Compound	Space group	System	experiment	Functional	Result
orthorhombic Na2AgBi	Cmcm	-	-	PET-OMAD, Reuss's bound at 300 K (on a structure that the potential relaxed and DFT didn't)	MLFF Reuss bound on the bulk modulus at room temperature 21 GPa
orthorhombic Sr4Zr3(CN2)10	P222_1	window: 1800 2500	-	r2SCAN meta-GGA	frequency of the strongest IR mode between 1800 and 2500 cm⁻¹ 2067 cm⁻¹; IR intensity of the strongest mode between 1800 and 2500 cm⁻¹ 32508 km/mol per formula unit; total IR intensity per unit volume between 1800 and 2500 cm⁻¹ 98.96 km/mol per Å³; relative contribution of the most intense infrared peak in the range 1800–2500 cm⁻¹ to the total intensity of the whole spectrum 41 %; maximum zone-center phonon frequency without the nonanalytic correction 2244 cm⁻¹
Janus SnSeS	P3m1	-	-	DD-r²SCANH with spin-orbit coupling	Eg^dir − Eg (DD-r2SCANH) 0.62 eV
NaLi3Bi2	P63/mmc	-	-	r2SCAN meta-GGA	heat of formation -0.5 eV/atom
tetragonal CaAl2Se4	P4/nbm	-	-	r2SCAN meta-GGA	net spin moment 0.0 μB per atom
trigonal CsHgBr3	P3_121	-	-	r²SCAN+rVV10	minimum optical phonon frequency at q = 0 23 cm⁻¹; maximum phonon frequency ω_max at Γ (with NAC) 219 cm⁻¹; average frequency of the IR-active modes 39 cm⁻¹
tetragonal AgLuTe2	P-4n2	-	AgLuTe2 (trigonal, CuScS2 type, P3m1): density = 8.06 g/cm³ (X-ray)	r2SCAN meta-GGA	D_calc 7.60 g/cm³; E_coh 3.90 eV/atom
ScGa3Al2	P4/mmm	-	-	r2SCAN meta-GGA	net spin moment 0.0 μB per atom
tetragonal Th2As3S	P4mm	-	-	DFT (PBEsol)	intrinsic resistivity at 300 K 38 μΩ·cm
orthorhombic Sr(OCN)2	Fdd2	-	-	at 0 K, r²SCAN	largest component of the clamped Pockels tensor 1.52 pm/V; maximum n³r (clamped) 6.0 pm/V; n³r^S/ε in the optimum orientation (ε ∥ applied field) 1.09 pm/V
orthorhombic thallium(III) oxychloride	Pmmn	-	-	an optimally tuned hybrid with spin-orbit coupling	theoretical energy gap 2.7 eV
Ra3Ga3NbSi2O14	P321	-	-	r2SCAN meta-GGA	D_calc 6.13 g/cm³; E_hull (compound itself excluded from the hull) -15 meV/atom; E_coh 5.80 eV/atom
orthorhombic indium monoiodide	Cmcm	-	formation enthalpy = -27.8 kcal/mol (298 K)	rev-vdW-DF2	heat of formation -0.5 eV/atom
tetragonal LiTlSb2	P4/mmm	-	-	r2SCAN meta-GGA	heat of formation -0.2 eV/atom
hexagonal NaCuSe	P6_3/mmc	-	-	an independent-particle absorption spectrum (r²SCAN+rVV10, shifted to HSE06's gap)	Δn at 589 nm 0.608; 589 nm refractive index 2.72; theoretical absorption onset relative to the band gap 0.00 eV
trigonal Li2BiSe2Br	P-3m1	-	-	DFT (PBEsol)	atomic volume 23 Å^3/atom